LDA predicts that Mo$_3$WS$_8$ in No. 44 (+1.5% [100] uniaxial strain) has a hole conductivity effective mass (directional harmonic mean) of 0.637 m_0, a strain energy E$_s$ of 2.702 meV/atom and a stress along the uniaxial loading direction (positive for tension) of 3.323 GPa.
PBE predicts that Fe2CoNi5 in Pmmm has a net magnetic moment μ of 1.28 μB/atom.
r²SCAN predicts that Hf$_2$SnGeO$_8$ in No. 65 has a calculated band gap of 2.65 eV.
MACE-MPA-0+D3(BJ) (machine-learned potential) predicts that CaAl$_2$ZrO$_6$ in No. 123 has a Hill shear modulus of 137.5 GPa, an E$_{Hill}$ of 335.7 GPa, an elastic constant C$_{11}$ of 372.1 GPa, an elastic constant C$_{12}$ of 118.2 GPa, an elastic constant C$_{13}$ of 109.8 GPa and an elastic constant C$_{33}$ of 383.2 GPa.
SCAN gives Fe$_2$OF$_3$ in No. 63 (remark: not the ground state) a net magnetic moment μ of 1.50 μB/atom.
PBEsol predicts that HfV$_3$O$_8$ in No. 47 (+4.5% biaxial strain parallel to (001)) has a lattice parameter a of 3.091 Å, a unit-cell edge length b of 6.824 Å, a cell length c of 6.428 Å, a mass per unit volume of 5.625 g/cc, an average nearest-neighbor distance ⟨d$_{NN}$⟩ of 1.981 Å and a d$_{min}$(V–first shell) of 1.930 Å.
PBE+D3(BJ) predicts that InTaCl8 in P2 (+1.5% biaxial strain in the (010) plane, other dimensions held) has an average nearest-neighbor distance ⟨d$_{NN}$⟩ of 2.346 Å, a d$_{min}$(Ta–first shell) of 2.264 Å and a maximum first-shell Ta–neighbour separation r$_{max}$ of 2.581 Å.
PBE+U gives Zn$_3$CrAlO$_6$ in No. 160 a maximum local spin moment of 3.020 μ_B.
PBE+D3(BJ) predicts that Ga$_2$AlB$_3$Sb$_6$ in No. 156 has a mass per unit volume of 6.259 g/cc, an average nearest-neighbor distance ⟨d$_{NN}$⟩ of 2.366 Å, a lattice parameter a of 3.728 Å, a cell length c of 20.49 Å and a mean radius of the first coordination shell around the antimony site of 2.633 Å.
LDA predicts that Cu$_4$ScGa$_3$O$_8$ in No. 164 (remark: doubtful) has a hole conductivity effective mass (directional harmonic mean) of 1.685 m_0.
HSE06@PBE gives Cd$_2$ZnF$_6$ in No. 71 (at p = 6 GPa) a calculated lowest direct bandgap of 5.431 eV.
PBE+D3(BJ) gives Mn$_4$SeTe$_3$ in No. 99 (lattice fixed to that of Fe$_4$SeTe$_3$) a density of electronic states g(E) within roughly 0.2 eV on either side of the Fermi level of 0.761 states/eV per atom, a spin polarization near the Fermi level of 57.86 % and a maximum local spin moment of 1.657 μ_B.